## ReS₂Te₂Zr (P3m1, no. 156)
rVV10 results
cell volume per atom: 24.5 Å³ per atom

## InSn (P4/mmm, no. 123)
PET-OMat-S (machine-learned potential) results
cell volume per atom: 28.0 Å³ per atom

## Cd₂HgSe₃ (P-4m2, no. 115)
PBEsol results
cell volume per atom: 28.4 Å³ per atom

## ClCsF₆ (R-3, no. 148), (0001) biaxial strain, ε = -1.6%
LDA results
cell volume per atom: 14.9 Å³ per atom